Calculations on MgSn5Si4Se12 (P312) with r²SCAN+rVV10 yield a cell volume per atom of 27.0 Å^3/atom.

With r²SCAN+rVV10, we obtain for AcAl3Te6 (P4/ncc) a density ρ of 5.19 g/cc, an energy relative to the most stable decomposition products of -4 meV per atom and a cohesive energy per atom of 3.89 eV per atom.